formula & space group & case & functional & remark & result \\
\hline
Ni4AlAs3 & P-6m2 & Ge substituting for Al, 1 in 4 & GGA-PBEsol & - & average DOS within approximately ±0.4 eV of the Fermi level 0.523 states/eV per atom \\
ordered Ta0.5Nb0.5C & R-3m, rhombohedral & point defect N_i[0], 32-atom simulation cell & GGA-PBE & - & average DOS within approximately ±0.4 eV of the Fermi level 0.314 states/eV per atom \\
Al2NiAg & P2/m & - & r2SCAN meta-GGA & - & average DOS within approximately ±0.4 eV of the Fermi level 0.370 states/eV per atom \\
La2TiMoN4 & P-6m2, hexagonal & point defect C_N (next to 3 La, 1 N and 3 Ti), 1/16 substitution & DFT-LDA & - & average DOS within approximately ±0.4 eV of the Fermi level 0.234 states/eV per atom \\
FeNi2C & Cc & - & GGA-PBEsol & - & average DOS within approximately ±0.4 eV of the Fermi level 0.766 states/eV per atom; spin polarization near the Fermi level -36.24 %; max. atomic spin moment m_s 1.760 μ_B; mixing enthalpy with respect to R-3c Ni3C and R-3c Fe3C 35.78 meV per atom \\
PdPtTe2 & Pm, monoclinic & - & WC & - & average DOS within approximately ±0.4 eV of the Fermi level 0.273 states/eV per atom \\
Cu2BiSb & P-6m2 & under -2% of biaxial strain in the (0001) plane & revPBE & - & average DOS within approximately ±0.4 eV of the Fermi level 0.416 states/eV per atom \\
TaMoS4 & P-6m2, hexagonal & point defect As_S (next to 3 Ta), 6.25% As doping, -1.2% biaxial strain in the (0001) plane & r2SCAN meta-GGA & - & average DOS within approximately ±0.4 eV of the Fermi level 0.342 states/eV per atom \\
NbRuO4 & P21/c, monoclinic & - & rSCAN & - & average DOS within approximately ±0.4 eV of the Fermi level 0.427 states/eV per atom; spin polarization near the Fermi level -79.73 %; max. atomic spin moment m_s 0.855 μ_B \\
Hf2TiSe6 & C2/m, monoclinic & point defect Ti_Hf[0], 27-atom simulation cell & optB88-vdW & - & average DOS within approximately ±0.4 eV of the Fermi level 0.242 states/eV per atom \\
TiPt3 & Cmmm, orthorhombic & point defect V_Pt[0] (site 2 of 2), (110)-oriented, in-plane biaxial strain of -0.5%, supercell size 32 atoms & GGA-PBEsol & doubtful & average DOS within approximately ±0.4 eV of the Fermi level 0.528 states/eV per atom \\
La2YS3 & Immm & - & GGA-PBE & - & average DOS within approximately ±0.4 eV of the Fermi level 0.532 states/eV per atom; ħω_p (directional average) 5.617 eV; orientationally averaged ρλ figure of merit 11.39 10⁻¹⁶ Ω m²; mixing enthalpy with respect to Fm-3m LaS and Fm-3m YS 14.32 meV per atom \\
NaCuAs & P63/mmc & neutral Cu vacancy, 24-atom cell & r2SCAN meta-GGA & doubtful & average DOS within approximately ±0.4 eV of the Fermi level 0.560 states/eV per atom \\
ordered Ta0.5Nb0.5SSe & P3m1, trigonal & - & GGA-PBEsol & doubtful & average DOS within approximately ±0.4 eV of the Fermi level 0.667 states/eV per atom \\
BaSi2 & Fddd, orthorhombic & - & GGA-PBE & - & average DOS within approximately ±0.4 eV of the Fermi level 0.300 states/eV per atom \\
ordered Sn0.1Ge0.9 & Cm, monoclinic & point defect V_Ge[0] (site 3 of 9), 30-atom simulation cell & DFT-LDA & - & average DOS within approximately ±0.4 eV of the Fermi level 0.197 states/eV per atom \\
Li2CdPb & Fm-3m, cubic & point defect Au_Cd, 1/8 substitution & GGA-PBEsol & doubtful & average DOS within approximately ±0.4 eV of the Fermi level 0.297 states/eV per atom \\
TaW3S4Se4 & P3m1, trigonal & point defect In_W (site 3 of 3), 1/9 substitution & PBE+D3(BJ) & - & average DOS within approximately ±0.4 eV of the Fermi level 0.330 states/eV per atom \\
rock-salt HfC & - & point defect Si_C, 1/27 substitution & r2SCAN+D3(BJ) & - & average DOS within approximately ±0.4 eV of the Fermi level 0.127 states/eV per atom \\
FeNi4 & C2/m, monoclinic & point defect Pt_Ni, 1/24 substitution & GGA-PBE & - & average DOS within approximately ±0.4 eV of the Fermi level 1.162 states/eV per atom; spin polarization near the Fermi level -60.58 %; total magnetic moment per cell 31.44 μ_B; max. atomic spin moment m_s 2.817 μ_B \\
AlCu & P63/mmc & Au substituting for Cu, 12.5% Au & r2SCAN meta-GGA & - & average DOS within approximately ±0.4 eV of the Fermi level 0.218 states/eV per atom \\
SrCo2As2 & I4/mmm & - & GGA-PBE & - & average DOS within approximately ±0.4 eV of the Fermi level 0.728 states/eV per atom; spin polarization near the Fermi level 15.83 %; max. atomic spin moment m_s 0.532 μ_B \\
HfNbN2 & P3m1 & - & GGA-PBEsol & doubtful: the average over energy may be far from the value at the Fermi level itself, and can even change the other way & average DOS within approximately ±0.4 eV of the Fermi level 0.346 states/eV per atom \\
NbWS3Te & P3m1, trigonal & point defect As_S (site 2 of 3), 1/12 substitution & PBE+D3(BJ) & doubtful & average DOS within approximately ±0.4 eV of the Fermi level 0.498 states/eV per atom \\
fluorite-type NbH2 & Fm-3m, cubic & point defect V_H[0], 24-atom simulation cell & r2SCAN meta-GGA & - & average DOS within approximately ±0.4 eV of the Fermi level 0.333 states/eV per atom \\
PdAu & R-3m, rhombohedral & - & rVV10 & doubtful & average DOS within approximately ±0.4 eV of the Fermi level 0.655 states/eV per atom \\
Cd4Mg2S3Se3 & P-3m1, trigonal & point defect Ag_Cd (next to 3 S and 3 Se), doped with 25% silver & r2SCAN+D3(BJ) & doubtful & average DOS within approximately ±0.4 eV of the Fermi level 0.297 states/eV per atom \\
Ti2NbN3 & P-1 & neutral Nb vacancy, 24-atom cell & DFT-LDA & - & average DOS within approximately ±0.4 eV of the Fermi level 0.372 states/eV per atom \\
Mn2RuPtP2 & Pmn21, orthorhombic & point defect Co_Mn (3-fold site), doped with 12.5% cobalt & GGA-PBEsol & - & average DOS within approximately ±0.4 eV of the Fermi level 0.506 states/eV per atom; spin polarization near the Fermi level -27.00 %; total magnetic moment per cell 22.04 μ_B; max. atomic spin moment m_s 2.951 μ_B \\
Al2Cd & I4/mmm, tetragonal & point defect V_Cd[0], 27-atom simulation cell & GGA-PBE & - & average DOS within approximately ±0.4 eV of the Fermi level 0.434 states/eV per atom \\
NiTeSe & P3m1, trigonal & point defect V_Te[0], 27-atom simulation cell & rev-vdW-DF2 & - & average DOS within approximately ±0.4 eV of the Fermi level 0.581 states/eV per atom \\
Sn2SiGe & P-4m2 & - & GGA-PBEsol & - & average DOS within approximately ±0.4 eV of the Fermi level 0.049 states/eV per atom; mixing enthalpy with respect to P-4m2 SiGe3 and P-4m2 Sn3Si 15.51 meV per atom \\